First-principles data

We ran r²SCAN with HSE06 band edges + a polaron self-interaction correction on Ge on Zr's site in ZrSiO4 (I41/amd) (in the growth that favours it most, with chemical potentials relative to the elements of -3.25 eV for Ge and -9.29 eV for Zr) (remark: not checked against measurements) and found that its charge-state +1 formation energy (E_F at the VB maximum) is 1.96 eV.

When interstitial Mg in Al8SbAs7 (F-43m) (an ordered alloy, in the growth that favours it most, with chemical potentials relative to the elements of -0.5 eV for Mg) is calculated with r²SCAN with HSE06 band edges (remark: a lower state may be missing; the guest may have taken a host atom's site; not checked against measurements), the charge-state 0 formation energy (E_F at the VB maximum) is 2.68 eV.

We ran HSE06 on P_Mg in Mg1 Se8 Zn7 (F-43m, no. 216) (an ordered alloy, with the pure elements as reservoirs) (remark: not checked against measurements) and found that its charge-state -1 formation energy (E_F at the VB maximum) is 7.34 eV.

When vanadium (V, which isn't a vacancy) on Sb's site in stibnite Sb2S3 (Pnma) (on the 4c site with 5 S neighbours at a mean 2.70 Å, in the growth that favours it most, with chemical potentials relative to the elements of -2.41 eV for V and 0 eV for Sb) is calculated with r²SCAN+rVV10 with HSE06 band edges (remark: not checked against measurements), the charge-state +2 formation energy (E_F at the VB maximum) is -0.27 eV, the charge-state +1 formation energy (E_F at the VB maximum) is 0.20 eV, the charge-state 0 formation energy (E_F at the VB maximum) is 0.96 eV, the charge-state -1 formation energy (E_F at the VB maximum) is 2.04 eV, the charge-state -2 formation energy (E_F at the VB maximum) is 3.70 eV and the charge-state -3 formation energy (E_F at the VB maximum) is 5.09 eV.

When Pd_Ba in tetragonal BaTiO3 (P4mm, no. 99) (with the pure elements as reservoirs) is calculated with HSE06 (remark: the perfect host is probably unstable at 0 K; a hybrid suits this metal reservoir poorly; not checked against measurements), the charge-state -2 formation energy (E_F at the VB maximum) is 12.51 eV.

When Ni_Hf in t-HfO2 (in the growth that favours it most, with chemical potentials relative to the elements of -1.31 eV for Ni and -9.07 eV for Hf) is calculated with r²SCAN with HSE06 band edges (remark: not checked against measurements), the charge-state +5 formation energy (E_F at the VB maximum) is -5.11 eV, the charge-state +4 formation energy (E_F at the VB maximum) is -3.67 eV, the charge-state +3 formation energy (E_F at the VB maximum) is -1.66 eV, the charge-state +2 formation energy (E_F at the VB maximum) is -0.37 eV, the charge-state +1 formation energy (E_F at the VB maximum) is 1.38 eV and the charge-state 0 formation energy (E_F at the VB maximum) is 2.88 eV.

We ran r²SCAN with HSE06 band edges on Nb on Zn's site in zinc-blende ZnSe (F-43m) (in the growth that favours it most, with chemical potentials relative to the elements of -0.35 eV for Nb and -0.17 eV for Zn) (remark: an unsure finite-size correction; not checked against measurements) and found that its charge-state +3 formation energy (E_F at the VB maximum) is -0.17 eV.

We ran r²SCAN with HSE06 band edges on Ge on Al's site in InAl3P4 (P-43m) (an ordered alloy, in the growth that favours it most, with chemical potentials relative to the elements of 0 eV for Ge and -1.45 eV for Al) (remark: not checked against measurements) and found that its charge-state +1 formation energy (E_F at the VB maximum) is -1.06 eV, its charge-state -1 formation energy (E_F at the VB maximum) is 3.39 eV and its formation energy (E_F = E_g/2) is 0.14 eV.

We ran r²SCAN with HSE06 band edges + a polaron self-interaction correction on Ba on Mg's site in MgZnO2 (Pmc21) (an ordered alloy, in the growth that favours it most, with chemical potentials relative to the elements of -4.66 eV for Ba and -4.85 eV for Mg) (remark: the host itself is unstable; the chemical potentials are unsure; not converged with the cell's size; not checked against measurements) and found that its charge-state +1 formation energy (E_F at the VB maximum) is 0.86 eV.

When As_Te in Bi3 Sb1 Te6 (R-3m, no. 166) (an ordered alloy, on the 6c site with 3 Bi neighbours at a mean 3.07 Å, in the growth that favours it most, with chemical potentials relative to the elements of 0 eV for As and -0.2 eV for Te) is calculated with r²SCAN+rVV10 with HSE06 band edges + a hydrogenic model with r²SCAN's band mass (remark: not checked against measurements), the charge-state 0 formation energy (E_F at the VB maximum) is 0.84 eV.

We ran HSE06 on N_Se in paraguanajuatite (Bi2Se3) (on the 6c site with 3 Bi neighbours at a mean 2.85 Å, with the pure elements as reservoirs) (remark: an unsure finite-size correction; not checked against measurements) and found that its charge-state +5 formation energy (E_F at the VB maximum) is 3.09 eV.

When Pd_Ge in cristobalite-like GeSe2 (I-42d, no. 122) (with the pure elements as reservoirs) is calculated with HSE06 (remark: a hybrid suits this metal reservoir poorly; not checked against measurements), the charge-state -3 formation energy (E_F at the VB maximum) is 6.83 eV.

We ran r²SCAN with HSE06 band edges on Fe_i in rutile MgF2 (P42/mnm, no. 136) (in the growth that favours it most, with chemical potentials relative to the elements of 0 eV for Fe) (remark: a lower state may be missing; an unsure finite-size correction; not checked against measurements) and found that its charge-state +3 formation energy (E_F at the VB maximum) is -9.02 eV, its charge-state +2 formation energy (E_F at the VB maximum) is -6.41 eV and its formation energy (E_F = E_g/2) is 3.06 eV.

When Cd on Te's site in alpha-TeO2 (P41212) (in the growth that favours it most, with chemical potentials relative to the elements of -2.05 eV for Cd and -0.97 eV for Te) is calculated with r²SCAN with HSE06 band edges (remark: not checked against measurements), the charge-state -2 formation energy (E_F at the VB maximum) is 5.32 eV and the formation energy (E_F = E_g/2) is 1.15 eV.

When Sn_P in Al1 Ga3 P4 (P-43m, no. 215) (an ordered alloy, in the growth that favours it most, with chemical potentials relative to the elements of 0 eV for Sn and -1.05 eV for P) is calculated with r²SCAN with HSE06 band edges (remark: not checked against measurements), the charge-state +2 formation energy (E_F at the VB maximum) is 1.55 eV, the charge-state +1 formation energy (E_F at the VB maximum) is 1.44 eV, the charge-state 0 formation energy (E_F at the VB maximum) is 1.87 eV, the charge-state -1 formation energy (E_F at the VB maximum) is 2.66 eV and the formation energy (E_F = E_g/2) is 1.52 eV.

When Cr_B in c-BP (in the growth that favours it most, with chemical potentials relative to the elements of -0.51 eV for Cr and -0.33 eV for B) is calculated with r²SCAN with HSE06 band edges (remark: not checked against measurements), the charge-state +2 formation energy (E_F at the VB maximum) is 3.71 eV, the charge-state +1 formation energy (E_F at the VB maximum) is 2.97 eV, the charge-state 0 formation energy (E_F at the VB maximum) is 3.99 eV, the charge-state -1 formation energy (E_F at the VB maximum) is 5.74 eV, the charge-state -2 formation energy (E_F at the VB maximum) is 8.40 eV and the formation energy (E_F = E_g/2) is 3.95 eV.

When Au_B in Al7 B1 N8 (Cm, no. 8) (an ordered alloy, in the growth that favours it most, with chemical potentials relative to the elements of 0 eV for Au and -1.72 eV for B) is calculated with r²SCAN with HSE06 band edges (remark: a lower state may be missing; the host itself is unstable; the chemical potentials are unsure; not converged with the cell's size; not checked against measurements), the charge-state +1 formation energy (E_F at the VB maximum) is 2.41 eV and the charge-state 0 formation energy (E_F at the VB maximum) is 3.44 eV.

When Ca_Zn in sphalerite (ZnS) (in the growth that favours it most, with chemical potentials relative to the elements of -2.93 eV for Ca and 0 eV for Zn) is calculated with r²SCAN with HSE06 band edges (remark: not checked against measurements), the charge-state +2 formation energy (E_F at the VB maximum) is 1.95 eV, the charge-state 0 formation energy (E_F at the VB maximum) is 1.36 eV and the formation energy (E_F = E_g/2) is 1.36 eV.

We ran HSE06 on B on P's site in zinc-blende AlP (F-43m) (with the pure elements as reservoirs) (remark: not checked against measurements) and found that its charge-state +1 formation energy (E_F at the VB maximum) is 4.49 eV.

When interstitial P in α-Al2O3 (R-3c) (in the growth that favours it most, with chemical potentials relative to the elements of 0 eV for P) is calculated with r²SCAN with HSE06 band edges (remark: a lower state may be missing; the guest may have taken a host atom's site; not checked against measurements), the charge-state -3 formation energy (E_F at the VB maximum) is 28.58 eV.

We ran HSE06 on Cd_Si in hafnon (HfSiO4) (with the pure elements as reservoirs) (remark: not checked against measurements) and found that its charge-state -4 formation energy (E_F at the VB maximum) is 29.36 eV.

We ran r²SCAN+rVV10 with HSE06 band edges on Si_i in Al2 As1 Sb1 (P-4m2, no. 115) (an ordered alloy, in the growth that favours it most, with chemical potentials relative to the elements of 0 eV for Si) (remark: a lower state may be missing; not checked against measurements) and found that its charge-state +2 formation energy (E_F at the VB maximum) is 1.48 eV, its charge-state +1 formation energy (E_F at the VB maximum) is 2.40 eV, its charge-state 0 formation energy (E_F at the VB maximum) is 3.31 eV and its formation energy (E_F = E_g/2) is 2.81 eV.

We ran HSE06 on Sb_Al in normal spinel MgAl2O4 (with the pure elements as reservoirs) (remark: not checked against measurements) and found that its charge-state -4 formation energy (E_F at the VB maximum) is 34.02 eV.

We ran r²SCAN+rVV10 with HSE06 band edges + a hydrogenic model with r²SCAN's band mass on K_i in 2H-MoSe2 (in the growth that favours it most, with chemical potentials relative to the elements of -1.52 eV for K) (remark: a lower state may be missing; not converged with the cell's size; not checked against measurements) and found that its charge-state 0 formation energy (E_F at the VB maximum) is 3.06 eV.